Computed values

transition-state theory on optB88-vdW//r2SCAN+rVV10 (no better than guessing on published processes) predicts that the initial uptake of tricarbonyl(trimethylenemethane)ruthenium after the inhibitor acetic acid (100 Pa; a full layer wherever it stays) on clean ruthenium (0001) versus OH-terminated amorphous TiO2 (4.1 OH/nm²) (under 10 Pa of precursor) (remark: r2SCAN+rVV10 missed its lab check on sticking probabilities; first steps on ideal surfaces, not a film's selectivity; one patch of a glass that a learned potential made; this approach missed its lab check on selectivity; uptake on Ru(0001) is rough; uptake on TiO2 may be too high) has a base-10 logarithm of the uptake rate on Ru(0001) relative to TiO2 at 150 °C of -10.1, a base-10 logarithm of the uptake rate on Ru(0001) relative to TiO2 at 250 °C of -8.3 and a base-10 logarithm of the uptake rate on Ru(0001) relative to TiO2 at 350 °C of -7.0.